Task: estimate the DFT (r2SCAN) result for a complex of Ca substituting for Al and C substituting for Al in sapphire (aluminum oxide) (charge state 0) (remark: such values missed their lab check, which had only other elements).
Answer: initial-state Al 2p core-level shift ΔE_B with respect to the perfect crystal for the atom at 3.7 Å from the defect centre 0.41 eV and initial-state Al 2p core-level shift ΔE_B with respect to the perfect crystal for the atom at 3.8 Å from the defect centre -0.69 eV

Q: What does DFT (r2SCAN) give for a complex of N substituting for O and Ca substituting for La in rhombohedral LAO (R-3c) (charge state +2) (remark: such values missed their lab check, which had only other elements)?
A: The initial-state Al 2p core-level shift ΔE_B with respect to the perfect crystal for the atom at 2.6 Å from the defect centre is 0.21 eV and the initial-state Al 2p core-level shift ΔE_B with respect to the perfect crystal for the atom at 2.8 Å from the defect centre is 0.27 eV.

Q: What does DFT (r2SCAN) give for a complex of Si substituting for Al and Mg substituting for Al in aluminum nitride (charge state 0) (remark: such values missed their lab check, which had only other elements)?
A: The initial-state Al 2p core-level shift ΔE_B with respect to the perfect crystal for the atom at 2.6 Å from the defect centre is 0.07 eV, the initial-state ΔE_B(Al 2p), defective minus perfect crystal, for a single atom 3.4 Å from the defect centre (lower signed value of 2 site types there) is -0.22 eV, the Al 2p BE(defective) − BE(pristine), initial state only, single atom, higher-valued of 2 kinds of site at 3.4 Å from the defect centre is 0.24 eV, the initial-state Al 2p core-level binding energy shift relative to the pristine crystal, averaged over 2 atoms at 4.1 Å from the defect center (lower value of 2 inequivalent site types at that distance) is -0.27 eV and the average initial-state Al 2p core-level shift (CLS, binding-energy scale) from pristine bulk for 3 atoms in the shell 4.1 Å from the defect center, higher in value of the shell's 2 environments is 0.26 eV.